Simulation summary

tetragonal MnCo2Ru in P4/mmm, no. 123 by r²SCAN => energy of formation 0.03 eV/atom
TlSbB2O6 in Cc by r²SCAN => energy of formation -1.98 eV/atom
orthorhombic C5H9N2O8Yb in C222_1, no. 20 by r2SCAN+rVV10 => net moment 0.04 μB/atom
tetragonal Ni5Pt2Cu in I4/mmm, no. 139 by r²SCAN => mean Bader charge (Ni) 0.15 e, mean Bader charge (Pt) -0.40 e, mean Bader charge (Cu) 0.03 e
trigonal Y3PoI7 in P3m1, no. 156 by r2SCAN+rVV10 => energy above hull 15 meV/atom, cohesive energy 3.90 eV/atom, density 5.02 g/cm³, formation energy with spin-orbit coupling -1.534 eV/atom
8H perovskite NaBa4Ru3O12 by r²SCAN => net moment 0.00 μB/atom
hexagonal ordered Ba0.5Sr0.5Ga2 in P6/mmm, no. 191 by r²SCAN => volume 27.2 Å³/atom
monoclinic Cs2Ce2SnSe6 in C2/m, no. 12 by r2SCAN+rVV10 => electron density of states mass 26 m_e, effective density of conduction states at 300 K 3.4e+21 per cm³, distance to the next conduction band 0.00 eV, hole mass 5.4 m_e, hole density of states mass 7.8 m_e, effective density of valence states at 300 K 5.5e+20 per cm³
tetragonal Sc2Ni2Pd in P4/mbm, no. 127 by r²SCAN => bulk modulus 124 GPa
beta-LiFePO4 by r2SCAN+U => electron density of states mass 35 m_e, effective density of conduction states at 300 K 5.3e+21 per cm³, distance to the next conduction band of its spin 0.00 eV, hole mass 9.9 m_e, hole density of states mass 15 m_e, effective density of valence states at 300 K 1.5e+21 per cm³
SrLaCu2As2 in P-3m1 by r²SCAN => bulk modulus 76 GPa
monoclinic Ba8PdAu2P in P2/m, no. 10 by r²SCAN => electrons per atom (filled shells, P 3p) 5.0, band centre from the Fermi level (filled shells, P 3p) -2.03 eV